First-principles data

1. α-Al2O3 (R-3c), Cd on Al's site, in its lowest form at each charge: DD-r²SCAN (remark: the supercell may bias an open shell's anisotropy; not checked against measurements) lowest principal value of the elastic dipole tensor for q = +1, EF = E_VBM (positive = expansive) 15.9 eV, middle eigenvalue of the elastic dipole tensor, charge state +1, EF at the valence band maximum (positive for lattice expansion) 15.9 eV, largest eigenvalue of the defect force-dipole tensor at charge +1, with the Fermi level at the valence band edge (positive when the defect expands the lattice) 21.3 eV
2. α-GaN, point defect Cd(Ga), in its lowest form at each charge: r²SCAN (remark: not checked against measurements) lowest principal value of the elastic dipole tensor for q = -1, EF = E_VBM (positive = expansive) 9.6 eV, middle eigenvalue of the elastic dipole tensor, charge state -1, EF at the valence band maximum (positive for lattice expansion) 9.6 eV, largest eigenvalue of the defect force-dipole tensor at charge -1, with the Fermi level at the valence band edge (positive when the defect expands the lattice) 12.3 eV
3. diamond cubic Si (Fd-3m), C on Si's site next to interstitial Cr, in its lowest form at each charge: HSE (remark: the pair may not be bound) lowest principal value of the elastic dipole tensor for q = +1, EF = E_VBM (positive = expansive) -11.2 eV, middle eigenvalue of the elastic dipole tensor, charge state +1, EF at the valence band maximum (positive for lattice expansion) -8.4 eV, largest eigenvalue of the defect force-dipole tensor at charge +1, with the Fermi level at the valence band edge (positive when the defect expands the lattice) -7.1 eV
4. B1 MgO, point defect Va(Mg), in its lowest form at each charge: DD-r²SCAN (remark: the supercell may bias an open shell's anisotropy; not checked against measurements) lowest eigenvalue of the elastic dipole tensor in charge state 0 (positive for lattice expansion) 0.5 eV, median of the three elastic dipole tensor eigenvalues for the defect with charge 0 (positive when the crystal tends to expand) 4.4 eV, largest principal value of the elastic dipole tensor in charge state 0 (positive for lattice expansion) 4.4 eV
5. beta-Ga2O3 (C2/m), C on O's site next to Li on Ga's site, in its lowest form at each charge: HSE (remark: not checked against measurements) lowest principal value of the elastic dipole tensor for q = +2, EF = E_VBM (positive = expansive) 4.3 eV, middle eigenvalue of the elastic dipole tensor, charge state +2, EF at the valence band maximum (positive for lattice expansion) 11.8 eV, largest eigenvalue of the defect force-dipole tensor at charge +2, with the Fermi level at the valence band edge (positive when the defect expands the lattice) 23.1 eV
6. beta-Si3N4, Va(N)–O(N), in the lowest form on its migration path: r²SCAN (remark: a rival form or path lies close; the pair may not be bound; not checked against measurements) lowest principal value of the elastic dipole tensor for q = +2, EF = E_VBM (positive = expansive) -15.0 eV, middle eigenvalue of the elastic dipole tensor, charge state +2, EF at the valence band maximum (positive for lattice expansion) -4.6 eV, largest eigenvalue of the defect force-dipole tensor at charge +2, with the Fermi level at the valence band edge (positive when the defect expands the lattice) 8.7 eV
7. ordered Hf0.5Zr0.5O2 (Pc, no. 7), F(O)–F(O), an ordered alloy, in its lowest form at each charge: r²SCAN (remark: not checked against measurements) lowest principal value of the elastic dipole tensor for q = -2, EF = E_VBM (positive = expansive) -3.9 eV, middle eigenvalue of the elastic dipole tensor, charge state -2, EF at the valence band maximum (positive for lattice expansion) 8.5 eV, largest eigenvalue of the defect force-dipole tensor at charge -2, with the Fermi level at the valence band edge (positive when the defect expands the lattice) 18.7 eV
8. monoclinic ZrO2 (P21/c), Ti on Zr's site next to a vacancy of Zr, in the lowest form on its migration path: HSE (remark: a rival form or path lies close; not checked against measurements) lowest principal value of the elastic dipole tensor for q = -4, EF = E_VBM (positive = expansive) -2.5 eV, middle eigenvalue of the elastic dipole tensor, charge state -4, EF at the valence band maximum (positive for lattice expansion) 2.3 eV, largest eigenvalue of the defect force-dipole tensor at charge -4, with the Fermi level at the valence band edge (positive when the defect expands the lattice) 19.2 eV
9. quartz (SiO2) (P3221, no. 154), B(Si)–As(Si), in its lowest form at each charge: r²SCAN (remark: the supercell may bias an open shell's anisotropy; not checked against measurements) lowest principal value of the elastic dipole tensor for q = +1, EF = E_VBM (positive = expansive) -5.7 eV, middle eigenvalue of the elastic dipole tensor, charge state +1, EF at the valence band maximum (positive for lattice expansion) -3.9 eV, largest eigenvalue of the defect force-dipole tensor at charge +1, with the Fermi level at the valence band edge (positive when the defect expands the lattice) -3.3 eV
10. c-In2O3, point defect N(O), in its lowest form at each charge: DD-r²SCAN (remark: the supercell may bias an open shell's anisotropy; not checked against measurements) lowest eigenvalue of the elastic dipole tensor in charge state 0 (positive for lattice expansion) 1.8 eV, median of the three elastic dipole tensor eigenvalues for the defect with charge 0 (positive when the crystal tends to expand) 2.2 eV, largest principal value of the elastic dipole tensor in charge state 0 (positive for lattice expansion) 5.1 eV
11. wurtzite AlN (P63mc), interstitial Ca, in the lowest form on its migration path: r²SCAN (remark: not checked against measurements) lowest principal value of the elastic dipole tensor for q = +2, EF = E_VBM (positive = expansive) 16.2 eV, middle eigenvalue of the elastic dipole tensor, charge state +2, EF at the valence band maximum (positive for lattice expansion) 17.7 eV, largest eigenvalue of the defect force-dipole tensor at charge +2, with the Fermi level at the valence band edge (positive when the defect expands the lattice) 41.0 eV
12. Hf1 O4 Si1 (I41/amd, no. 141), point defect Cu(Hf), in its lowest form at each charge: HSE (remark: not checked against measurements) lowest principal value of the elastic dipole tensor for q = -3, EF = E_VBM (positive = expansive) 13.4 eV, middle eigenvalue of the elastic dipole tensor, charge state -3, EF at the valence band maximum (positive for lattice expansion) 13.4 eV, largest eigenvalue of the defect force-dipole tensor at charge -3, with the Fermi level at the valence band edge (positive when the defect expands the lattice) 21.3 eV
13. HfO2 (Pca21), interstitial Ag, in the lowest form on its migration path: HSE (remark: a rival form or path lies close; not checked against measurements) lowest principal value of the elastic dipole tensor for q = +1, EF = E_VBM (positive = expansive) 20.2 eV, middle eigenvalue of the elastic dipole tensor, charge state +1, EF at the valence band maximum (positive for lattice expansion) 22.9 eV, largest eigenvalue of the defect force-dipole tensor at charge +1, with the Fermi level at the valence band edge (positive when the defect expands the lattice) 30.5 eV
14. 4H-SiC (P63mc, no. 186), point defect Cl(i), in the lowest form on its migration path: GGA-PBEsol (remark: a rival form or path lies close; not checked against measurements) lowest principal value of the elastic dipole tensor for q = -1, EF = E_VBM (positive = expansive) 16.8 eV, middle eigenvalue of the elastic dipole tensor, charge state -1, EF at the valence band maximum (positive for lattice expansion) 18.6 eV, largest eigenvalue of the defect force-dipole tensor at charge -1, with the Fermi level at the valence band edge (positive when the defect expands the lattice) 41.8 eV
15. Ga1 In1 O4 Zn1 (P2/m, no. 10), Va(Ga)–Hf(In), with its cations ordered, in its lowest form at each charge: HSE (remark: the supercell may bias an open shell's anisotropy; not checked against measurements) lowest principal value of the elastic dipole tensor for q = -1, EF = E_VBM (positive = expansive) 0.0 eV, middle eigenvalue of the elastic dipole tensor, charge state -1, EF at the valence band maximum (positive for lattice expansion) 4.5 eV, largest eigenvalue of the defect force-dipole tensor at charge -1, with the Fermi level at the valence band edge (positive when the defect expands the lattice) 9.1 eV
16. wurtzite BeO (P63mc), interstitial C, in the lowest form on its migration path: r²SCAN (remark: a rival form or path lies close; not checked against measurements) lowest principal value of the elastic dipole tensor for q = -2, EF = E_VBM (positive = expansive) 17.0 eV, middle eigenvalue of the elastic dipole tensor, charge state -2, EF at the valence band maximum (positive for lattice expansion) 27.5 eV, largest eigenvalue of the defect force-dipole tensor at charge -2, with the Fermi level at the valence band edge (positive when the defect expands the lattice) 39.4 eV
17. diamond (C), point defect N(i), in its lowest form at each charge: DD-r²SCAN lowest eigenvalue of the elastic dipole tensor in charge state 0 (positive for lattice expansion) 11.8 eV, median of the three elastic dipole tensor eigenvalues for the defect with charge 0 (positive when the crystal tends to expand) 13.8 eV, largest principal value of the elastic dipole tensor in charge state 0 (positive for lattice expansion) 61.1 eV
18. CuAu-I ordered In0.5Ga0.5As (P-4m2, no. 115), H(i)–Va(Ga), an ordered alloy, in its lowest form at each charge: r²SCAN (remark: not checked against measurements) lowest principal value of the elastic dipole tensor for q = -2, EF = E_VBM (positive = expansive) -3.8 eV, middle eigenvalue of the elastic dipole tensor, charge state -2, EF at the valence band maximum (positive for lattice expansion) -3.2 eV, largest eigenvalue of the defect force-dipole tensor at charge -2, with the Fermi level at the valence band edge (positive when the defect expands the lattice) -0.5 eV
19. MnP-type NiSi (Pnma, no. 62), vanadium-on-Ni substitution: GGA-PBEsol (remark: not checked against measurements) algebraically smallest eigenvalue of Pij, the elastic dipole tensor (positive if the crystal expands) 3.4 eV, middle principal value of the elastic dipole tensor Pij (positive = expands the crystal) 5.1 eV, largest principal value of the elastic dipole tensor (positive for lattice expansion) 7.9 eV
20. zinc blende GaAs, point defect P(Ga), in its lowest form at each charge: r²SCAN (remark: the same atoms are lower as another defect) lowest eigenvalue of the elastic dipole tensor in charge state 0 (positive for lattice expansion) -2.6 eV, median of the three elastic dipole tensor eigenvalues for the defect with charge 0 (positive when the crystal tends to expand) -2.6 eV, largest principal value of the elastic dipole tensor in charge state 0 (positive for lattice expansion) 5.5 eV
21. Rh (Fm-3m), Pt on Rh's site next to a vacancy of Rh, in the lowest form on its migration path: GGA-PBEsol (remark: a rival form or path lies close; this method missed its lab check) algebraically smallest eigenvalue of Pij, the elastic dipole tensor (positive if the crystal expands) -6.4 eV, middle principal value of the elastic dipole tensor Pij (positive = expands the crystal) -6.4 eV, largest principal value of the elastic dipole tensor (positive for lattice expansion) -6.1 eV
22. zinc-blende GaP (F-43m), interstitial N, in the lowest form on its migration path: r²SCAN (remark: not checked against measurements) lowest principal value of the elastic dipole tensor for q = -1, EF = E_VBM (positive = expansive) 2.2 eV, middle eigenvalue of the elastic dipole tensor, charge state -1, EF at the valence band maximum (positive for lattice expansion) 3.6 eV, largest eigenvalue of the defect force-dipole tensor at charge -1, with the Fermi level at the valence band edge (positive when the defect expands the lattice) 11.0 eV
23. bcc Mo, Va(Mo)–Pd(Mo), in the lowest form on its migration path: RPBE (remark: the same calculation in PBEsol missed its lab check) algebraically smallest eigenvalue of Pij, the elastic dipole tensor (positive if the crystal expands) -12.0 eV, middle principal value of the elastic dipole tensor Pij (positive = expands the crystal) -9.0 eV, largest principal value of the elastic dipole tensor (positive for lattice expansion) -9.0 eV
24. Ca1 F2 (Fm-3m, no. 225), point defect As(i), in the lowest form on its migration path: DD-r²SCAN (remark: a rival form or path lies close; not checked against measurements) lowest principal value of the elastic dipole tensor for q = -1, EF = E_VBM (positive = expansive) 15.4 eV, middle eigenvalue of the elastic dipole tensor, charge state -1, EF at the valence band maximum (positive for lattice expansion) 16.3 eV, largest eigenvalue of the defect force-dipole tensor at charge -1, with the Fermi level at the valence band edge (positive when the defect expands the lattice) 34.4 eV